Computed values

With DFT-r2SCAN, we obtain for Ca2Ag3ZnSn4 [P-4m2] a PDOS(EF) of calcium 3d orbitals per eV per atom of Ca of 0.22, a PDOS(EF) of silver 4d orbitals per eV per atom of Ag of 0.061, a PDOS(EF) of zinc 3d orbitals per eV per atom of Zn of 0.011, a PDOS(EF) of tin 5s orbitals per eV per atom of Sn of 0.043 and a PDOS(EF) of tin 5p orbitals per eV per atom of Sn of 0.46.

With DFT-r2SCAN, we obtain for Sc3GeN [Cmcm, No. 63] a PDOS(EF) of scandium 3d orbitals per eV per atom of Sc of 0.87, a PDOS(EF) of germanium 4s orbitals per eV per atom of Ge of 0.013, a PDOS(EF) of germanium 4p orbitals per eV per atom of Ge of 0.17 and a PDOS(EF) of nitrogen 2p orbitals per eV per atom of N of 0.033.

Calculations on the Ti-Pd-Au compound Ti2Pd3Au3 [R32, No. 155] with DFT-r2SCAN yield a PDOS(EF) of titanium 3d orbitals per eV per atom of Ti of 0.90, a PDOS(EF) of palladium 4d orbitals per eV per atom of Pd of 0.16 and a PDOS(EF) of gold 5d orbitals per eV per atom of Au of 0.070.

Calculations on aluminum germanide (AlGe) [Cmc2_1, No. 36] with DFT-r2SCAN yield a PDOS(EF) of aluminum 3p orbitals per eV per atom of Al of 0.068, a PDOS(EF) of germanium 4s orbitals per eV per atom of Ge of 0.015 and a PDOS(EF) of germanium 4p orbitals per eV per atom of Ge of 0.18.

Calculations on Heusler Ni2MnIn with DFT-r2SCAN yield a PDOS(EF) of nickel 3d orbitals per eV per atom of Ni of 1.12, a PDOS(EF) of manganese 3d orbitals per eV per atom of Mn of 0.30, a PDOS(EF) of indium 5s orbitals per eV per atom of In of 0.056 and a PDOS(EF) of indium 5p orbitals per eV per atom of In of 0.43.

Calculations on Cs2AgCrS4 [Fddd] with r2SCAN+rVV10 yield a PDOS(EF) of silver 4d orbitals per eV per atom of Ag of 0.11, a PDOS(EF) of chromium 3d orbitals per eV per atom of Cr of 1.89 and a PDOS(EF) of sulfur 3p orbitals per eV per atom of S of 0.52.

Calculations on Mn2RhS4 [Imma] with DFT-r2SCAN yield a PDOS(EF) of manganese 3d orbitals per eV per atom of Mn of 0.24, a PDOS(EF) of rhodium 4d orbitals per eV per atom of Rh of 0.075 and a PDOS(EF) of sulfur 3p orbitals per eV per atom of S of 0.17.

Calculations on FeRh12B6 [Im-3] with DFT-r2SCAN yield a PDOS(EF) of iron 3d orbitals per eV per atom of Fe of 0.33, a PDOS(EF) of rhodium 4d orbitals per eV per atom of Rh of 0.63 and a PDOS(EF) of boron 2p orbitals per eV per atom of B of 0.071.